{"compound": "NiGeTe", "space_group": "Pca2_1, #29", "method": "r²SCAN+rVV10", "centre of the filled Ni d states [eV]": -2.20}
{"compound": "Ni3Sn4", "space_group": "C2/m, #12", "method": "r²SCAN", "centre of the filled Ni d states [eV]": -2.05}
{"compound": "nickel ditelluride (NiTe2)", "space_group": "Pa-3, #205", "method": "r²SCAN+rVV10", "centre of the filled Ni d states [eV]": -2.37}
{"compound": "WNi3P2", "space_group": "P2_1/m, #11", "method": "r²SCAN", "centre of the filled Ni d states [eV]": -2.70}